DFT results

orthorhombic Ag3Zn3Si2 [Pmm2, #25] | r2SCAN | average volume per atom: 15.8 Å3/atom
hexagonal ordered Ta0.8Nb0.2N [P-6m2, #187] | WC | electronic DOS in a window of about ±0.2 eV centered on the Fermi energy: 0.039 states/eV per atom
orthorhombic Pt3Cu3SnSb [Pmm2, #25] | SevenNet-l3i5 (machine-learned potential) | softest optical mode frequency at q = 0 (negative if unstable): 34.28 cm^-1
rhombohedral LaFeAl2O6 [R32, #155] | r2SCAN (remark: not the ground state) | magnetic moment per atom: 0.50 μB/atom
orthorhombic ordered Cd0.25Zn0.75Se [Pmm2, #25], +1.2% biaxial strain parallel to (100) | PBE | m_h* (harmonic average over directions): 0.198 m₀ | strain energy: 1.953 meV atom⁻¹ | mean in-plane stress (negative in compression): 1.197 GPa
rhombohedral ScInGa2O6 [R3, #146] | MACE-MPA-0 (machine-learned potential) (remark: without LO-TO splitting) | highest Γ-point phonon frequency: 626 cm^-1
LiNd2AgSb4 [P-4m2] | PBE | maximum site-projected spin moment: 3.008 Bohr magnetons
monoclinic ordered Zr0.5Ti0.5O2 [P2/c, #13], +2% (010) biaxial strain, out-of-plane dimension fixed | PBE | strain energy: 11.64 meV atom⁻¹ | mean in-plane stress (negative in compression): 6.826 GPa